Q: What does TPSS give for ZrP2O6F2 (space group P-3m1, no. 164) (remark: doubtful)?
A: The hole mass (harmonic mean over directions) is 2.230 m_e.

Q: What does r²SCAN give for ordered Ba0.5Sr0.5CaSi (space group Pmn21, no. 31)?
A: The hole mass (harmonic mean over directions) is 0.629 m_e.

Q: What does AM05 give for CdCaOSe (space group P63mc, no. 186)?
A: The hole mass (harmonic mean over directions) is 0.356 m_e.

Q: What does r²SCAN give for Zn3CdBe3Se7 (space group R3m, no. 160)?
A: The hole mass (harmonic mean over directions) is 0.577 m_e.

Task: estimate the r2SCAN+D3(BJ) result for Hg2Br3I (space group Cm).
Answer: hole mass (harmonic mean over directions) 0.855 m_e

Task: estimate the SG4 result for KGeSb (space group R3m, no. 160).
Answer: hole mass (harmonic mean over directions) 0.257 m_e, shear modulus (Hill average) 18.43 GPa, Young's modulus (Hill average) 45.49 GPa, elastic constant C11 62.00 GPa and elastic constant C12 17.38 GPa

Task: estimate the LDA+U result for Pb2VBr6 (space group C2/m, no. 12).
Answer: hole mass (harmonic mean over directions) 1.435 m_e and largest spin moment on one atom 2.686 μB

Q: What does r2SCAN+D3(BJ) give for La2CCl2 (space group P-3m1)?
A: The hole mass (harmonic mean over directions) is 2.154 m_e, the shear modulus (Hill average) is 17.65 GPa, the Young's modulus (Hill average) is 45.08 GPa, the elastic constant C11 is 93.95 GPa and the elastic constant C12 is 37.87 GPa.

Task: estimate the PBEsol result for LuNa3Cl6 (space group R3, no. 146).
Answer: hole mass (harmonic mean over directions) 1.377 m_e, shear modulus (Hill average) 9.11 GPa, Young's modulus (Hill average) 24.09 GPa, elastic constant C11 35.15 GPa and elastic constant C12 18.45 GPa

Q: What does r²SCAN give for ZrSnSiGeO7 (space group P1, no. 1)?
A: The hole mass (harmonic mean over directions) is 2.024 m_e.

Task: estimate the r²SCAN result for Ga2AgPTe2 (space group I-4m2, no. 119) (remark: doubtful).
Answer: hole mass (harmonic mean over directions) 0.172 m_e

Task: estimate the r²SCAN result for TlCdInCl6 (space group P312).
Answer: hole mass (harmonic mean over directions) 0.844 m_e

Task: estimate the mBJ result for ordered Ba0.5Ca0.5WO4 (space group I-4, no. 82) (remark: doubtful).
Answer: hole mass (harmonic mean over directions) 3.000 m_e

Task: estimate the r²SCAN result for NbCsO3 (space group R3m, no. 160) (remark: doubtful).
Answer: hole mass (harmonic mean over directions) 2.382 m_e

Task: estimate the AM05 result for LaTeF (space group P63/mmc, no. 194).
Answer: hole mass (harmonic mean over directions) 0.390 m_e, shear modulus (Hill average) 38.20 GPa, Young's modulus (Hill average) 96.99 GPa, elastic constant C11 126.3 GPa and elastic constant C12 60.54 GPa

Q: What does revTPSS give for Al3NPAs (space group Imm2, no. 44) (remark: doubtful)?
A: The hole mass (harmonic mean over directions) is 0.344 m_e.